First-principles data

Nb5Te4 in I4/m by r²SCAN+rVV10 -> crystal density 8.22 g cm⁻³, crystal binding energy relative to isolated atoms 5.34 eV atom⁻¹, DOS at EF 0.561 per eV per atom